amorphous SiO2 with 4.1 OH/nm², reaction OH* + BuPO3H2 → O2P(OH)Bu* + H2O (BuPO3H2 = butylphosphonic acid), supercell area 1.45 nm², p_gas = 10 Pa | transition-state theory on ωB97M-V//r2SCAN+rVV10 (remark: not checked against measurements; one patch of a glass that a learned potential made; the slab has a lower form) | Arrhenius activation energy of the gaseous product's desorption step, 250 °C 0.30 eV | log10 of the desorption rate constant of the gaseous product in s⁻¹ at 250 °C 12.7
hydroxylated m-ZrO2(-111) slab carrying 4.5 bridging OH per nm², reaction C2H3O2* + H2O → AcOH + OH* at a full inhibitor layer of acetic acid (bound by AcOH + OH* → C2H3O2* + H2O; 4.5 per nm²), supercell area 1.33 nm², p_gas = 10 Pa | transition-state theory on ωB97M-V//r2SCAN+rVV10 (remark: r2SCAN+rVV10 missed its lab check on layers' densities and losses) | Arrhenius activation energy of the gaseous product's desorption step, 250 °C 1.02 eV | log10 of the desorption rate constant of the gaseous product in s⁻¹ at 250 °C 8.8
a-Si3N4 with 4.3 NH2/nm² and 4.3 NH/nm², reaction CH3O3S* + H* → MeSO3H at a full inhibitor layer of methanesulfonic acid (bound by MeSO3H + NH2* → CH3SO3* + NH3; 3.4 per nm²), in-plane cell area 1.16 nm² | transition-state theory on rev-vdW-DF2//r2SCAN+rVV10 (remark: r2SCAN+rVV10 missed its lab check on layers' densities and losses; its edge-sharing tetrahedra may be unusually reactive; one patch of a glass that a learned potential made; the slab has a lower form) | Arrhenius activation energy of the gaseous product's desorption step, 250 °C 0.98 eV | log10 of the desorption rate constant of the gaseous product in s⁻¹ at 250 °C 7.9
amorphous TiO2 with 4.1 OH per nm², reaction O-H* + MoO2Cl2 → O-MoO2Cl* + HCl at a full inhibitor layer of 3-hexyne (bound by hexyne + H* → C6H11*; 2.7 per nm²), 1.46 nm² cell, gas at 10 Pa | transition-state theory on rev-vdW-DF2//r2SCAN+rVV10 (remark: not checked against measurements; one patch of a glass that a learned potential made; the separated products may be too high; with estimated vibrations) | Arrhenius activation energy of the gaseous product's desorption step, 400 °C 0.31 eV | log10 of the desorption rate constant of the gaseous product in s⁻¹ at 400 °C 12.7
amorphous Ta2O5 with 4.7 OH per nm², reaction [C4H9O3P]H* + Ru(EtCp)2 → [C4H9O3P]Ru(EtCp)* + EtCpH (Ru(EtCp)2 = bis(ethylcyclopentadienyl)ruthenium) at a full inhibitor layer of butylphosphonic acid (bound by BuPO3H2 + OH* → PC4H10O3* + H2O; 4.7 per nm²), less one molecule per cell,, 1.27 nm² cell, gas at 10 Pa | transition-state theory on optB88-vdW//r2SCAN+rVV10 (remark: not checked against measurements; one patch of a glass that a learned potential made; the reference layer relaxed to a lower form; the separated products may be too high; the slab has a lower form; with estimated vibrations) | Arrhenius activation energy of the gaseous product's desorption step, 250 °C 1.63 eV | log10 of the desorption rate constant of the gaseous product in s⁻¹ at 250 °C 4.0
F-terminated amorphous HfO2 (6.7 F nm⁻²), reaction F* + aniline → NHPh* + HF, supercell area 1.19 nm², p_gas = 10 Pa | transition-state theory on ωB97M-V//r2SCAN+rVV10 (remark: not checked against measurements; one patch of a glass that a learned potential made; the slab has a lower form) | Arrhenius activation energy of the gaseous product's desorption step, 250 °C 1.06 eV | log10 of the desorption rate constant of the gaseous product in s⁻¹ at 250 °C 5.8
amorphous Al2O3 with 7.2 OH/nm², reaction O-H* + MoO2Cl2 → O-MoO2Cl* + HCl at a full inhibitor layer of HCOOH (bound by HCOOH + OH* → CHO2* + H2O; 4.5 per nm²), less one molecule per cell,, supercell area 1.11 nm², p_gas = 10 Pa | transition-state theory on rev-vdW-DF2//r2SCAN+rVV10 (remark: not checked against measurements; one patch of a glass that a learned potential made; the slab has a lower form; with estimated vibrations) | Arrhenius activation energy of the gaseous product's desorption step, 400 °C 0.31 eV | log10 of the desorption rate constant of the gaseous product in s⁻¹ at 400 °C 12.8
H/O/TiN(111) with a full O layer on the next-layer N sites and an H:O ratio of 1:3, H sitting on O, reaction O-H* + MoO2Cl2 → O-MoO2Cl* + HCl, supercell area 0.93 nm², p_gas = 10 Pa | transition-state theory on optB88-vdW//r2SCAN+rVV10 (remark: not checked against measurements) | Arrhenius activation energy of the gaseous product's desorption step, 250 °C 0.44 eV | log10 of the desorption rate constant of the gaseous product in s⁻¹ at 250 °C 10.8
bare Cu(111), reaction [C6H6N]* + SiH2I2 → I* + [C6H6N]SiH2I at a full inhibitor layer of aniline (bound by aniline → C6H6N* + ½ H2; 5.4 per nm²), less one molecule per cell,, 1.48 nm² cell, gas at 10 Pa | transition-state theory on r2SCAN+rVV10 (remark: not checked against measurements; with estimated vibrations) | Arrhenius activation energy of the gaseous product's desorption step, 400 °C 0.48 eV | log10 of the pre-exponential of the product desorption step in s⁻¹ at 400 °C 16.6 | log10 of the desorption rate constant of the gaseous product in s⁻¹ at 400 °C 12.9
bare Ru(0001), reaction [C6H17N2Si]* + Ru(PhEt)(Et-chd) → [C6H17N2Si]Ru(PhEt)* + Et-chd (Ru(PhEt)(Et-chd) = (1-ethyl-1,4-cyclohexadiene)(ethylbenzene)ruthenium) at a full inhibitor layer of bis(dimethylamino)dimethylsilane (bound by SiMe2(NMe2)2 → SiC6H17N2* + ½ H2; 1.9 per nm²), 1.57 nm² cell, gas at 10 Pa | transition-state theory on rev-vdW-DF2//r2SCAN+rVV10 (remark: not checked against measurements; the separated products may be too high; with estimated vibrations) | Arrhenius activation energy of the gaseous product's desorption step, 250 °C 0.74 eV | log10 of the desorption rate constant of the gaseous product in s⁻¹ at 250 °C 6.3
model native oxide of Cu: Cu2O(100), bridging OH coverage 5.6 per nm², reaction O-H* + MoF6 → O-MoF5* + HF, supercell area 1.43 nm², p_gas = 10 Pa | transition-state theory on optB88-vdW//r2SCAN+rVV10 (remark: not checked against measurements; a structure isn't fully relaxed) | Arrhenius activation energy of the gaseous product's desorption step, 250 °C 0.50 eV | log10 of the desorption rate constant of the gaseous product in s⁻¹ at 250 °C 10.1
amorphous WO3 slab with a surface OH density of 4.1 per nm², modeling the native oxide on tungsten, reaction O-H* + HfCp2Cl2 → O-Hf(C5H5)2Cl* + HCl (HfCp2Cl2 = dichlorobis(cyclopentadienyl)hafnium), supercell area 1.46 nm², p_gas = 10 Pa | transition-state theory on optB88-vdW//r2SCAN+rVV10 (remark: not checked against measurements; a structure isn't fully relaxed; one patch of a glass that a learned potential made) | Arrhenius activation energy of the gaseous product's desorption step, 250 °C 0.50 eV | log10 of the desorption rate constant of the gaseous product in s⁻¹ at 250 °C 10.4
W (110), bare, reaction [S]* + Mo(CO)6 → [S]Mo(CO)5* + CO at a full inhibitor layer of benzenethiol (bound by PhSH → C6H5* + S* + ½ H2; 2.0 per nm²), supercell area 1.48 nm², p_gas = 10 Pa | transition-state theory on r2SCAN+rVV10 (remark: not checked against measurements; with estimated vibrations) | Arrhenius activation energy of the gaseous product's desorption step, 250 °C 1.85 eV | log10 of the pre-exponential of the product desorption step in s⁻¹ at 250 °C 18.0 | log10 of the desorption rate constant of the gaseous product in s⁻¹ at 250 °C 0.2
amorphous MoO3, OH coverage 4.1 nm⁻² (native MoOx model), reaction O-H* + HfI4 → O-HfI3* + HI, supercell area 1.46 nm², p_gas = 10 Pa | transition-state theory on optB88-vdW//r2SCAN+rVV10 (remark: not checked against measurements; a structure isn't fully relaxed; one patch of a glass that a learned potential made) | Arrhenius activation energy of the gaseous product's desorption step, 250 °C 0.41 eV | log10 of the desorption rate constant of the gaseous product in s⁻¹ at 250 °C 11.2
Si(100) (2×1) reconstructed surface with every dimer atom capped by one H, reaction Si-H* + HfCp(OMe)3 → Si-OMe* + HfH(C5H5)(OMe)2 (HfCp(OMe)3 = (cyclopentadienyl)trimethoxohafnium), supercell area 1.18 nm², p_gas = 10 Pa | transition-state theory on ωB97M-V//r2SCAN+rVV10 (remark: not checked against measurements) | Arrhenius activation energy of the gaseous product's desorption step, 250 °C 0.78 eV | log10 of the desorption rate constant of the gaseous product in s⁻¹ at 250 °C 11.8